compound; system; functional; remark; result
amorphous SiO2 with 4.1 OH per nm²; "reaction [C2H3O2]* + MoOCl4 → Cl* + [C2H3O2]MoOCl3 at a full inhibitor layer of acetic acid (bound by AcOH + OH* → C2H3O2* + H2O; 3.4 per nm²), 1.45 nm² cell"; r2SCAN+rVV10; "not checked against measurements; an unconfirmed saddle; one patch of a glass that a learned potential made; the slab has a lower form"; "energy of the transition state with respect to the separated reactants 0.74 eV; surface reaction barrier starting from the adsorbed state 1.75 eV"
Cl-covered Si(001)-2×1; reaction SiH2(g) + Cl* → SiH2Cl* (insertion in a surface bond) at a surface Ge atom next to Si, 2.36 nm² cell; r2SCAN+rVV10; "not checked against measurements; a higher saddle may lie on the way; a lower path may exist; a structure isn't fully relaxed"; ETS − E(separated reactants) -0.79 eV
clean Ru(0001); "reaction [C5H6O2]H* + Ru(EtCp)(dmpd) → [C5H6O2]Ru(EtCp)* + Hdmpd (Ru(EtCp)(dmpd) = (2,4-dimethylpentadienyl)(ethylcyclopentadienyl)ruthenium) at a full inhibitor layer of acetylacetone (enol) (bound by Hacac → C5H7O2* + ½ H2; 2.5 per nm²), less one molecule per cell,, 1.57 nm² of surface per supercell"; optB88-vdW//r2SCAN+rVV10; not checked against measurements; "energy of the transition state with respect to the separated reactants 1.04 eV; surface reaction barrier starting from the adsorbed state 2.21 eV; reaction energy to the adsorbed products, relative to the separated reactants 0.11 eV; ΔE_rxn (separated reactants → separated products) 1.55 eV"
amorphous HfO2 with 6.7 OH/nm²; "reaction O-H* + MoO2Cl2 → O-MoO2Cl* + HCl at a full inhibitor layer of ethanol (bound by EtOH + OH* → C2H5O* + H2O; 5.9 per nm²), 1.19 nm² of surface per supercell"; HSE06-D3(BJ)//r2SCAN+rVV10; "not checked against measurements; a surface atom is drawn up, over an unknown barrier; from a constrained structure, not a true saddle; one patch of a glass that a learned potential made; the true top may be higher"; "energy of the transition state with respect to the separated reactants 0.39 eV; surface reaction barrier starting from the adsorbed state 1.12 eV; ETS(inhibited) − ETS(uninhibited), each at its best site 1.54 eV"
clean Cu(111); "reaction AlMe2(OiPr) → C5H12AlO* + H* (by C-H scission; AlMe2(OiPr) = isopropoxodimethylaluminium) at a full inhibitor layer of acetic acid (bound by AcOH → C2H3O2* + ½ H2; 6.7 per nm²), less one molecule per cell,, 1.48 nm² of surface per supercell"; optB88-vdW//r2SCAN+rVV10; "not checked against measurements; the inhibitors move aside, over an unknown barrier"; "energy of the transition state with respect to the separated reactants 0.45 eV; surface reaction barrier starting from the adsorbed state 1.67 eV; ETS(inhibited) − ETS(uninhibited), each at its best site 0.88 eV; reaction energy to the adsorbed products, relative to the separated reactants -0.70 eV"
amorphous Si3N4 with surface densities of 4.3 NH2 and 4.3 NH per nm²; "reaction [C4H8O]* + Mo(PhEt)2 → [C4H8O]Mo(PhEt)* + PhEt (Mo(PhEt)2 = bis(ethylbenzene)molybdenum) at a full inhibitor layer of butanal (bound by butanal → C4H8O*; 0.9 per nm²), 1.16 nm² of surface per supercell"; rev-vdW-DF2//r2SCAN+rVV10; "not checked against measurements; from a constrained structure, not a true saddle; its edge-sharing tetrahedra may be unusually reactive; one patch of a glass that a learned potential made; the slab has a lower form"; energy of the transition state with respect to the separated reactants 1.17 eV
clean TiN(100); "reaction [C5H4N]* + Ru(EtCp)2 → EtCp* + [C5H4N]Ru(EtCp)* (Ru(EtCp)2 = bis(ethylcyclopentadienyl)ruthenium) at a full inhibitor layer of pyridine (bound by pyridine → C5H4N* + ½ H2; 4.5 per nm²), less one molecule per cell,, 1.78 nm² of surface per supercell"; rev-vdW-DF2//r2SCAN+rVV10; "not checked against measurements; a structure isn't fully relaxed; from a constrained structure, not a true saddle"; energy of the transition state with respect to the separated reactants 5.60 eV
clean W(110); "reaction HfCp(NMe2)3 → C11H22HfN3* + H* (by C-H scission; HfCp(NMe2)3 = (cyclopentadienyl)tris(dimethylamido)hafnium) at a full inhibitor layer of HCOOH (bound by HCOOH → CHO2* + ½ H2; 7.4 per nm²), 1.48 nm² of surface per supercell"; rev-vdW-DF2//r2SCAN+rVV10; "not checked against measurements; the inhibitors move aside, over an unknown barrier"; "energy of the transition state with respect to the separated reactants 0.58 eV; surface reaction barrier starting from the adsorbed state 1.27 eV; ETS(inhibited) − ETS(uninhibited), each at its best site 3.25 eV; reaction energy to the adsorbed products, relative to the separated reactants 0.04 eV"
hydrogenated amorphous silicon carbonitride (a-SiCN:H, 39 at.% H, Si36N22C28H54 cell); reaction Si-H + HF → Si-F + H2 of one molecule with one Si-H bond, for one reaction site picked to give a low-energy transition state, where H bonded to 1 Si is displaced from Si bonded to 1 H, 2 N and 1 C, breaking a 1.49 Å bond; r2SCAN on r2SCAN+rVV10 geometries; "barely checked against measurements; the glass is a bond-switching model; other bonds change too; probably about 0.2 eV too low, to judge by coupled cluster on molecules; the highest of 2 saddles"; "transition-state energy relative to the gas-phase molecule and pristine glass 0.66 eV; E_act with respect to the molecule's most favorable state next to the bond 0.95 eV"
bare Mo(110); "reaction Mo(CO)6 → Mo(CO)5* + CO* at a full inhibitor layer of butanoic acid (bound by nPrCOOH → C4H7O* + O* + ½ H2; 3.9 per nm²), less one molecule per cell,, 1.54 nm² cell"; optB88-vdW//r2SCAN+rVV10; "not checked against measurements; a higher saddle may lie on the way; from a constrained structure, not a true saddle"; "energy of the transition state with respect to the separated reactants -0.52 eV; ETS(inhibited) − ETS(uninhibited), each at its best site 3.79 eV"
amorphous-phase Ta2O5; reaction Ta-O + NH3 → Ta-NH2 + H-O of one molecule with one Ta-O bond, at a typical Ta–O–Ta linkage of 167°, breaking bond 2.02 Å, target Ta bonded to 6 O, leaving O to 2 Ta; r2SCAN on r2SCAN+rVV10 geometries; "barely checked against measurements; a learned potential made the glass; other bonds change too; probably about 0.2 eV too low, to judge by coupled cluster on molecules; the search is unsure in glasses with a metal; the attacked bond doesn't fully break; a higher saddle may lie on the way"; transition-state energy relative to the gas-phase molecule and pristine glass 2.06 eV
amorphous Al2O3 with 7.2 OH/nm²; "reaction O-H* + MoO2Cl2 → O-MoO2Cl* + HCl at a full inhibitor layer of methanesulfonic acid (bound by MeSO3H + OH* → CH3SO3* + H2O; 3.6 per nm²), less one molecule per cell,, 1.11 nm² of surface per supercell"; optB88-vdW//r2SCAN+rVV10; "not checked against measurements; one patch of a glass that a learned potential made; the slab has a lower form"; "energy of the transition state with respect to the separated reactants -0.02 eV; surface reaction barrier starting from the adsorbed state 1.27 eV; ΔE_rxn (separated reactants → separated products) -0.18 eV"